Simulation summary

- Y2Rh3Cu in R-3m: DFT-r2SCAN permittivity at 633 nm (ε1) -2.1, permittivity at 633 nm (ε2) 21
- BaAu11 in I4_1/amd: DFT-r2SCAN resistivity times mean free path along worst axis 24.0 ×10⁻¹⁶ Ω m²
- Zr2CoB6 in Pbam: DFT-r2SCAN states at the Fermi level 0.16 per eV per atom
- Na2H2S in I4/mmm: DFT-HSE06 calculated least direct gap 4.85 eV, calculated band gap with spin-orbit coupling 4.77 eV
- Gd7Pd3 in P6_3mc: DFT-r2SCAN states at the Fermi level per eV per atom of its element (Gd 5d) 0.67, states at the Fermi level per eV per atom of its element (Gd 4f) 0.025, states at the Fermi level per eV per atom of its element (Pd 4d) 0.083
- Ba6RhSe2I3 in C2/m: r2SCAN+rVV10 electrons per atom (filled shells, Ba 5p) 6.0, band centre from the Fermi level (filled shells, Ba 5p) -14.76 eV, electrons per atom (filled shells, Rh 4d) 9.0, band centre from the Fermi level (filled shells, Rh 4d) -2.19 eV, electrons per atom (filled shells, Se 4p) 5.4, band centre from the Fermi level (filled shells, Se 4p) -3.83 eV
- Mg2ZrPd9 in P4/mmm: DFT-r2SCAN colour CIELAB (L*) 84, colour CIELAB (a*) -6, colour CIELAB (b*) 1, colour CIELAB (C*) 6
- Co2RuGaC in P4/mmm: DFT-r2SCAN field gradient Vzz (C) -0.04 ×10²¹ V/m², field gradient's asymmetry (C) 0.00
- C14H10N2NiO4S4 in P-1: r2SCAN+rVV10 shifted to the HSE06 gap refractive index at long wavelengths 2.08, electronic permittivity 4.34, refractive index at 589 nm 2.34, birefringence at long wavelengths 0.809, birefringence at 589 nm 1.229, onset of direct absorption at 1 per μm 1.92 eV
- CsAgTc2O8 in C2/m: DFT-r2SCAN electron density of states mass 6.8 m_e, effective density of conduction states at 300 K 4.5e+20 per cm³, distance to the next conduction band 0.05 eV, hole mass 6.6 m_e, hole density of states mass 11 m_e, effective density of valence states at 300 K 9.4e+20 per cm³
- TiNbCr in Imma: DFT-r2SCAN states at the Fermi level 0.98 per eV per atom
- Nb12Zn3Sn in Pmmm: DFT-r2SCAN states at Fermi level with spin-orbit coupling 1.06 per eV per atom